PBEsol gives MnIrCu2 [I4/mmm] an average volume per atom of 12 Å3/atom.

r2SCAN predicts that BSiPN$_4$ [R3, rhombohedral] (ε$_{biax}$ = +3% in the (10$\bar{1}$0) plane) has a softest optical mode frequency at q = 0 (negative if unstable) of 238.3 1/cm, a direction-averaged optical dielectric constant of 3.608 and a static refractive index n(0) averaged over directions of 1.899.

r2SCAN gives Sc3RhAl3Sn2 [P-62m] a resistivity ρ at 300 K of 33 μΩ·cm.

r²SCAN+D4 gives GaZn$_2$PN$_4$ [I$\bar{4}$, tetragonal] (+3% biaxial strain in (001), no Poisson relaxation) a strain energy of 24.60 meV/atom and an average in-plane normal stress (+ tensile, − compressive) of 11.72 GPa.

PBEsol predicts that ordered Cd$_{0.2}$Mg$_{0.8}$S$_{0.4}$Te$_{0.6}$ [Cm, monoclinic] has a formation energy per atom of -0.9 eV/atom.

HSE06 predicts that NiSrSO$_6$ [P312, trigonal] has an elastic stiffness coefficient c$_{33}$ of 186.4 GPa, an elastic stiffness coefficient c$_{44}$ of 50.51 GPa, a Poisson's ratio (Hill) of 0.279, a longitudinal wave velocity of the polycrystalline aggregate of 7.161 km/s, a transverse elastic wave velocity in the polycrystal of 3.964 km/s and an elastic Debye temperature θ$_D$ of 585.9 K.

r2SCAN predicts that Nb$_3$N [R$\bar{3}$c, rhombohedral] has a calculated band gap E$_g$ of 0.0 eV.

B3LYP gives ZnBe$_3$S$_3$Se [P3m1, trigonal] a calculated minimum direct band gap of 4.796 eV.